First-principles data

## La$_2$RuVO$_6$ (P4/mmm), 5 GPa
PBE results
spin polarisation in the vicinity of the Fermi level: 63.39 %

## Sc$_2$MoN$_2$O$_2$ (P-6m2), in the Y$_2$MoN$_2$O$_2$ lattice
PBEsol results
remark: doubtful
spin polarisation in the vicinity of the Fermi level: -9.98 %

## La2CrO4 (I4/mmm)
PBE results
remark: doubtful
spin polarisation in the vicinity of the Fermi level: -43.74 %

## NiIn (P3m1), in the AgIn lattice
PBE results
spin polarisation in the vicinity of the Fermi level: -44.34 %
maximum atom-resolved spin moment: 0.257 μB

## Ti$_2$AlRuO$_6$ (R3)
PBE results
spin polarisation in the vicinity of the Fermi level: 94.09 %
maximum atom-resolved spin moment: 0.471 μB

## Sr$_2$FeNiO$_6$ (P4/mmm), +3.38% [001]/[100] shear strain
AM05 results
remark: doubtful
spin polarisation in the vicinity of the Fermi level: -57.79 %

## La$_2$CoZrO$_6$ (P4/mmm)
PBEsol results
remark: doubtful
spin polarisation in the vicinity of the Fermi level: -16.32 %
maximum atom-resolved spin moment: 0.267 μB

## FePdNiPt (P4/mmm)
WC results
spin polarisation in the vicinity of the Fermi level: -58.36 %
maximum atom-resolved spin moment: 3.095 μB

## hexagonal VCrAs2Cl2 (P-6m2, no. 187), +1% [11-20] uniaxial strain, lateral dimensions fixed
LDA results
spin polarisation in the vicinity of the Fermi level: 29.97 %

## PtNiCu$_2$ (Cm)
r2SCAN results
remark: doubtful
spin polarisation in the vicinity of the Fermi level: -50.62 %

## BaFe$_2$HfO$_6$ (R32)
PBEsol results
remark: doubtful
spin polarisation in the vicinity of the Fermi level: -65.79 %

## Hf$_2$NbTiO$_8$ (P-42m), ε$_{biax}$ = -0.75% in the (001) plane
PBEsol results
remark: doubtful
spin polarisation in the vicinity of the Fermi level: 53.89 %

## CaNdV$_2$O$_5$ (P4/mmm)
r2SCAN+rVV10 results
spin polarisation in the vicinity of the Fermi level: 83.98 %
maximum atom-resolved spin moment: 2.820 μB

## Ru2Ir5Co5 (P3m1)
PBEsol results
spin polarisation in the vicinity of the Fermi level: -1.60 %
maximum atom-resolved spin moment: 1.604 μB

## TiPt6Si6 (P6/mmm), at 10 GPa
SCAN results
spin polarisation in the vicinity of the Fermi level: 7.64 %
maximum atom-resolved spin moment: 0.583 μB

## VAlO3 (R-3), -1.5% biaxial strain in the (0001) plane
PBEsol results
spin polarisation in the vicinity of the Fermi level: 94.55 %
maximum atom-resolved spin moment: 1.436 μB
E$_{strain}$: 5.359 meV/atom
mean in-plane stress σ$_∥$ (positive = tensile): -6.565 GPa

## HfNb$_2$VO$_8$ (Cmmm), uniaxial strain ∥ [001]: +1.6%, transverse dimensions constant
r2SCAN results
spin polarisation in the vicinity of the Fermi level: 89.10 %
maximum atom-resolved spin moment: 1.913 μB

## Co$_2$Ni$_3$Cu$_3$ (P4mm), (110) in-plane biaxial strain of +2%, no out-of-plane cell relaxation
PBEsol results
spin polarisation in the vicinity of the Fermi level: -66.93 %
mean in-plane stress σ$_∥$ (positive = tensile): 7.547 GPa

## TiVO$_4$ (Pc), ε$_{biax}$ = +3% in the (010) plane
r2SCAN results
remark: doubtful: the average over energy may be far from the value at the Fermi level itself, and can even change the other way
spin polarisation in the vicinity of the Fermi level: 99.74 %

## Mn$_3$InN (Pm-3m)
PBE results
spin polarisation in the vicinity of the Fermi level: -33.36 %
maximum atom-resolved spin moment: 1.225 μB

## spinel-type Fe$_2$AlO$_4$
PBE results
remark: doubtful: the average over energy may be far from the value at the Fermi level itself, and can even change the other way
spin polarisation in the vicinity of the Fermi level: -92.33 %

## MgCo$_3$O$_4$ (P3m1)
PBEsol results
remark: doubtful
spin polarisation in the vicinity of the Fermi level: -72.15 %

## CoIrGeSi (Pmm2)
PBE results
remark: doubtful
spin polarisation in the vicinity of the Fermi level: -26.56 %

## Mn$_3$Co$_6$Zn$_2$Sb (P-3m1)
PBEsol results
remark: doubtful: the average over energy may be far from the value at the Fermi level itself, and can even change the other way
spin polarisation in the vicinity of the Fermi level: 40.34 %